According to DFT (r2SCAN), Zr substituting for Bi ($\mathrm{Zr_{Bi}}$) in Ca$_{2}$BiAsO$_{6}$ (space group Cmc2$_{1}$, #36) (1 of 4 replaced) has a net spin moment of the cell of 1 μB and a largest spin moment on one atom of 0.254 μB.
At the hybrid DFT (HSE06) level, Ag substituting for Hg (site 2 of 2) in MgHgZnS3 (space group P3m1) (1 in 6) (remark: doubtful) shows a net spin moment of the cell of 0.000 μB and a largest spin moment on one atom of 0.000 μB.
At the SCAN+rVV10 level, Ag substituting for Mg ($\mathrm{Ag_{Mg}}$) in Mg$_{2}$InCr$_{3}$S$_{8}$ (space group R-3m, #166) (1 of 4 replaced) (remark: not the ground state) shows a net spin moment of the cell of 17 μB and a largest spin moment on one atom of 2.975 μB.
According to DFT (r2SCAN), a neutral Zr vacancy defect ($\mathrm{Va_{Zr}}$) in ZrVO$_{4}$ (space group P2/c, #13) (24-site supercell) has a net spin moment of the cell of 0.000 μB and a largest spin moment on one atom of 0.000 μB.
According to DFT-PBEsol, Ga substituting for Pb ($\mathrm{Ga_{Pb}}$) in TiPdPb (space group F-43m, #216) (1 of 8 replaced) (remark: doubtful) has a net spin moment of the cell of 0.363 μB and a largest spin moment on one atom of 0.053 μB.
According to DFT (r2SCAN), Ir substituting for Be ($\mathrm{Ir_{Be}}$) in B3 beryllium sulfide (1 of 27 replaced) has a net spin moment of the cell of 3 μB and a largest spin moment on one atom of 1.391 μB.
At the DFT (r2SCAN) level, Hg substituting for Ag ($\mathrm{Hg_{Ag}}$) in CaAg$_{2}$S$_{2}$ (space group P-3m1, #164) (1 of 18 replaced) shows a net spin moment of the cell of 0.926 μB and a largest spin moment on one atom of 0.196 μB.
According to PBEsol+D3(BJ), Rb$_{5}$SrK$_{2}$Zn$_{4}$Ge$_{4}$ (space group P1, #1) (close dopant pair) (remark: doubtful) has a net spin moment of the cell of 0.000 μB.
According to DFT (r2SCAN), Lu substituting for Ca ($\mathrm{Lu_{Ca}}$) (site 1 of 2) in NaCa$_{2}$AgBr$_{6}$ (space group R3, #146) (1 of 6 replaced) has a net spin moment of the cell of 1 μB and a largest spin moment on one atom of 0.286 μB.
According to DFT (r2SCAN), Sb substituting for Te in Ba6S5Te (space group C2/m) (1 in 4) has a net spin moment of the cell of 1 μB and a largest spin moment on one atom of 0.595 μB.
At the r²SCAN+rVV10 level, Pd substituting for Ag ($\mathrm{Pd_{Ag}}$) in silver(III) oxide (Ag$_{2}$O$_{3}$) (space group Fdd2, #43) (1 of 12 replaced) shows a net spin moment of the cell of 1 μB and a largest spin moment on one atom of 0.554 μB.
According to DFT (r2SCAN), Ga substituting for Si ($\mathrm{Ga_{Si}}$) in strontium orthosilicate (Sr$_{2}$SiO$_{4}$) (space group Fddd, #70) (1 of 6 replaced) has a net spin moment of the cell of 1 μB and a largest spin moment on one atom of 0.135 μB.
At the optB88-vdW level, a neutral native O interstitial ($\mathrm{O_{i}}$) in VTaO$_{4}$ (space group P2/c, #13) (24-site supercell) shows a net spin moment of the cell of 6 μB and a largest spin moment on one atom of 1.611 μB.
At the BEEF-vdW level, a neutral Hg vacancy defect ($\mathrm{Vac_{Hg}}$) (site 1 of 3) in CdHg$_{3}$Zn$_{4}$S$_{8}$ (space group P3m1, #156) (48-site supercell) (remark: doubtful) shows a net spin moment of the cell of 0.189 μB and a largest spin moment on one atom of 0.024 μB.
According to MS0, Zn substituting for Al ($\mathrm{Zn_{Al}}$) in BaSr$_{2}$AlO$_{4}$F (space group I4/mcm, #140) (1 of 4 replaced) has a net spin moment of the cell of 1.001 μB and a largest spin moment on one atom of 0.187 μB.
At the TASK level, neutral Ge on the Te site ($\mathrm{Ge_{Te}}$) (site 2 of 7) in ScGeSb$_{3}$Te$_{7}$ (space group P3m1, #156) (36-site supercell) (remark: doubtful) shows a net spin moment of the cell of 0.450 μB and a largest spin moment on one atom of 0.040 μB.
According to DFT-PBEsol, Cr substituting for Mn ($\mathrm{Cr_{Mn}}$) in Sr$_{2}$MnS$_{2}$F$_{2}$ (space group P-4m2, #115) (1 of 4 replaced) has a net spin moment of the cell of 1 μB and a largest spin moment on one atom of 3.802 μB.
At the HSEsol level, a neutral Cl vacancy in a sheet of AsSeCl (36-atom cell) (remark: doubtful) shows a net spin moment of the cell of 1 μB.
At the rVV10 level, Bi substituting for Ti ($\mathrm{Bi_{Ti}}$) (3-fold site) in Ti$_{2}$Mo$_{2}$S$_{7}$Te (space group P3m1, #156) (1 of 8 replaced) (remark: doubtful) shows a net spin moment of the cell of 1.327 μB.
At the DFT (r2SCAN) level, Co substituting for Cu (9-fold site) in SrNi4Cu8 (space group I4/mmm) (3.12% Co) (remark: doubtful) shows a net spin moment of the cell of 3.192 μB.
According to hybrid DFT (HSE06), Sb substituting for Te ($\mathrm{Sb_{Te}}$) in CsAcTe$_{2}$ (space group R-3m, #166) (Sb doping level: 7.14%) has a net spin moment of the cell of 1 μB and a largest spin moment on one atom of 0.559 μB.
At the AM05 level, a neutral La vacancy defect ($\mathrm{Vac_{La}}$) in CsLaTe$_{2}$ (space group R-3m, #166) (28-site supercell) shows a net spin moment of the cell of 2.998 μB and a largest spin moment on one atom of 0.205 μB.
According to BEEF-vdW, Bi substituting for Ti ($\mathrm{Bi_{Ti}}$) in K$_{2}$HTiF$_{7}$ (space group P2$_{1}$/m, #11) (1 of 4 replaced) has a net spin moment of the cell of 1.001 μB and a largest spin moment on one atom of 0.245 μB.
According to BEEF-vdW, Sb substituting for Te ($\mathrm{Sb_{Te}}$) in Ra$_{2}$TeF$_{2}$ (space group I4/mmm, #139) (1 of 5 replaced) has a net spin moment of the cell of 0.999 μB.
At the DFT (r2SCAN) level, P substituting for O ($\mathrm{P_{O}}$) (3-fold site) in NaLa$_{2}$C$_{3}$O$_{9}$F (space group P-6m2, #187) (1 of 27 replaced) shows a net spin moment of the cell of 1 μB and a largest spin moment on one atom of 0.234 μB.
At the MS1 level, a neutral Cd vacancy defect ($\mathrm{Vac_{Cd}}$) (site 4 of 6) in Cd$_{6}$SeTe$_{5}$ (space group P3m1, #156) (36-site supercell) (remark: doubtful: the moment doesn't fit the electron count, so bands are partly filled on this k-mesh) shows a net spin moment of the cell of 1.31 μB and a largest spin moment on one atom of 0.166 μB.
According to DFT-PBEsol, Co substituting for Ca ($\mathrm{Co_{Ca}}$) in cubic calcium metasilicate perovskite (space group Pm-3m, #221) (Co doping level: 12.5%) has a net spin moment of the cell of 3 μB.
According to DFT-PBEsol, Bi substituting for S ($\mathrm{Bi_{S}}$) in cesium hydrosulfide (CsHS) (space group I4/m, #87) (1 of 8 replaced) (remark: doubtful: the moment doesn't fit the electron count, so bands are partly filled on this k-mesh) has a net spin moment of the cell of 0.667 μB and a largest spin moment on one atom of 0.182 μB.
According to DFT (LDA), Sb substituting for S ($\mathrm{Sb_{S}}$) in GaSF (space group Pnnm, #58) (1 of 8 replaced) has a net spin moment of the cell of 1 μB and a largest spin moment on one atom of 0.283 μB.
At the r²SCAN+D3(BJ) level, C substituting for O ($\mathrm{C_{O}}$) (site 8 of 8) in silica (SiO$_{2}$) (space group C2/m, #12) (1 of 24 replaced) shows a net spin moment of the cell of 2 μB and a largest spin moment on one atom of 1.029 μB.
According to DFT-PBEsol, Se substituting for Sc ($\mathrm{Se_{Sc}}$) in thortveitite (scandium disilicate) (1 of 8 replaced) has a net spin moment of the cell of 1 μB and a largest spin moment on one atom of 0.289 μB.
According to N12, Ti substituting for Cu ($\mathrm{Ti_{Cu}}$) in chalcostibite copper antimony disulfide (space group Pnma, #62) (1 of 8 replaced) (remark: doubtful) has a net spin moment of the cell of 0.111 μB and a largest spin moment on one atom of 0.070 μB.